Calculated properties

Compound, Symmetry, Method, Result
YMg4Co, Pmma, DFT (r2SCAN), calculated band gap Eg 0.00 eV
TlSrGaF6, P312, DFT (r2SCAN), calculated spin-orbit-corrected direct band-gap energy 5.30 eV
CaPtAl11, C2/m, DFT (r2SCAN), Pt 5d PDOS per atom integrated over occupied states 9.0; occupied Pt 5d band centre relative to EF -4.91 eV; Al 3p PDOS per atom integrated over occupied states 2.2; occupied Al 3p band centre relative to EF -4.39 eV
Hf2Ni2Si3, Cmcm, DFT (r2SCAN), interband ε2 averaged over 800–2500 nm 35